Computed values

Compound  Space group  System  Method  Volume [Å³/atom]
cubic Mg3SiO  Pm-3m, No. 221  -  vdW-DF2  15.3
orthorhombic ordered Ga0.4Al0.6P0.8As0.2  Imm2, No. 44  -1.2% isotropic strain within the (010) plane  DFT-LDA  20.1